Computed values

When LaTeO (space group I4/mmm, No. 139) is calculated with GGA-PBEsol (remark: without LO-TO splitting), the highest phonon wavenumber at q = 0 (without LO–TO splitting) is 396 cm-1.
When InScN₂ (space group P3m1, No. 156) (-4.5% strain along [1-100], no Poisson relaxation) is calculated with HSE, the theoretical direct gap E_g,dir is 2.497 eV.
We ran AM05 on PbHfGe₂O₈ (space group C2/m, No. 12) and found that its conduction-band effective mass is 0.27 m_e.
We ran BLYP on NaLaOSe (space group P4/nmm, No. 129) (remark: doubtful: it includes the strain energy of another functional's geometry) and found that its formation energy per atom is -2.41 eV per atom.